DFT results

ωB97X-D3(BJ) run on transition state of the gas-phase reaction Hf(CH3O)(MeCp)2(CH3) + cyclo[NHSiH2NHSiH2] → Hf(cyclo[NSiH2NHSiH2])(CH3O)(MeCp)2 + CH4, singlet path; second reactant: a molecular model of a silazane ring of two Si; surface modeled: silicon nitride finished: H-C distance (forming bond) = 1.48 Å, Mayer bond order of the forming H-C bond = 0.40
LDA on r2SCAN geometries run on GaN (P63mc), inversion domain boundary of Holt's type on (10-10), after sliding sideways from the ideal structure (remark: not checked against measurements) finished: planar fault energy = 3341 mJ/m²
HISS run on stack of amorphous Al2O3 on ZnO(11-20), interface number 1 (remark: one small model of the interface; the same calculation in HSE06 missed its lab check) finished: VBO (VBM of ZnO minus VBM of amorphous Al₂O₃) = -0.19 eV, E_CBM(a-Al₂O₃) − E_CBM(ZnO) = 3.26 eV
PBEsol on HSE06 geometries run on monoclinic hafnium oxide, Cu substituting for Hf (CuHf), charge -2, spin 1/2, about C1 symmetry, nucleus: Hf with 7 O at 2.01 to 2.27 Å, 3.6 Å from the atom with the most spin finished: ∫(ρ↑ − ρ↓) dV over the atom's Voronoi cell = 0.004 electrons